Calculated properties

| formula | system | theory | remark | net GPC (Pt, 100 °C) [atoms/nm²] |
|---|---|---|---|---|
| Pt thermal ALD on Pt(111) with Pt(CH3)2(CO)2 as the precursor and N2O as the co-reactant | doses: 10 Pa for 2 s then 100 Pa for 10 s, with 5 s purges | a mean-field microkinetic model on rev-vdW-DF2 (worse than guessing on published processes) | this model missed its lab check; the model has no sink for the precursor's carbon, so any that stays limits growth; saturation is unsure, as dense layers rebuild the surface; no growth of Pt, with solid C favoured; that may be false, as this functional puts deposition too far uphill | 0.00 |